Calculated properties

Within r2SCAN meta-GGA, amorphous Sn₀.₅Si₀.₂₈Ga₀.₂₂Ox (remark: a learned potential made the glass) is found to have a static dielectric constant of 10.9. amorphous Ge–Sb–Te–Se (13 at.% Ge, 9 at.% Sb, 71 at.% Te and 7 at.% Se) was studied in r2SCAN with HSE06's shift (remark: a learned potential made the glass), where its refractive index (1550 nm) equals 4.557. amorphous Hf59Al28Ge13 oxide was studied in r2SCAN meta-GGA (remark: a learned potential made the glass), where its static dielectric constant equals 13.7. Within r2SCAN+rVV10, amorphous TaYOx (Ta:Y = 78:22) (remark: a learned potential made the glass) is found to have a mass per unit volume of 7.644 g/cm3, an E of 108 GPa, an average coordination number of the cations of 6.08, a mean nearest-neighbour bond distance of 2.066 Å and a formation energy E_f of -3.22 eV atom⁻¹. amorphous C:H (36 at.% H, density 2.417 g/cm³) was studied in r2SCAN+rVV10 (remark: a learned potential made the glass), where its E equals 348 GPa, its average atomic coordination equals 3.65, its mean nearest-neighbour bond distance equals 1.499 Å, its formation energy E_f equals 0.278 eV atom⁻¹ and its p equals 19 GPa. Within r2SCAN meta-GGA, amorphous Nb₀.₄₅Ti₀.₃₁Al₀.₂₄Ox (remark: a learned potential made the glass) is found to have a static dielectric constant of 19.7. amorphous Ge–Te–Se (32 at.% Ge, 33 at.% Te and 35 at.% Se) was studied in r2SCAN+rVV10 (remark: a learned potential made the glass), where its mass per unit volume equals 4.769 g/cm3, its E equals 18.8 GPa, its average atomic coordination equals 2.66, its mean nearest-neighbour bond distance equals 2.511 Å and its formation energy E_f equals -0.0730 eV atom⁻¹. amorphous Ge23Se48Te29 was studied in r2SCAN with HSE06's shift (remark: a learned potential made the glass), where its refractive index (1550 nm) equals 2.944. amorphous Sn₀.₇In₀.₁₈Al₀.₀₆Ga₀.₀₆Ox was studied in r2SCAN meta-GGA (remark: a learned potential made the glass), where its static dielectric constant equals 14.1. Within r2SCAN meta-GGA, amorphous Zn₀.₆₆Si₀.₁₈Ga₀.₁₆Ox (remark: a learned potential made the glass) is found to have a static dielectric constant of 10.9. Within r2SCAN+rVV10, amorphous As–Te–Se (21 at.% As, 27 at.% Te and 52 at.% Se) (remark: a learned potential made the glass) is found to have a mass per unit volume of 4.868 g/cm3, an E of 17.5 GPa, an average atomic coordination of 2.30, a mean nearest-neighbour bond distance of 2.522 Å and a formation energy E_f of 0.0323 eV atom⁻¹. amorphous Ge–Si–Te (32 at.% Ge, 24 at.% Si and 44 at.% Te) was studied in r2SCAN with HSE06's shift (remark: a learned potential made the glass), where its refractive index (1550 nm) equals 3.995. amorphous Si₀.₅₂La₀.₂₅Mg₀.₂₃Ox was studied in r2SCAN meta-GGA (remark: a learned potential made the glass), where its static dielectric constant equals 9.98. amorphous La₀.₇₁Zr₀.₂₉Ox was studied in r2SCAN with HSE06's shift (remark: a learned potential made the glass), where its calculated optical band gap (Tauc) equals 5.12 eV and its refractive index (633 nm) equals 2.098. amorphous Hf₀.₄₃Al₀.₂₆Zr₀.₂₆Y₀.₀₅Ox was studied in r2SCAN meta-GGA (remark: a learned potential made the glass), where its static dielectric constant equals 16.6. amorphous Y₀.₅Hf₀.₃Al₀.₂Ox was studied in r2SCAN with HSE06's shift (remark: a learned potential made the glass), where its calculated optical band gap (Tauc) equals 5.58 eV and its refractive index (633 nm) equals 1.982.